DFT results

According to PBE, the Ca₃SSe₂ (112̄0) surface (#187) (4.1 Å film) has a calculated band gap of 2.56 eV. According to HSE06@PBE, the zinc-blende aluminium arsenide (110) surface (#216) (16.1 Å film) has a calculated band gap of 1.70 eV. When bulk AlAs (F-43m) is measured, the band gap is 2.16 eV (298 K).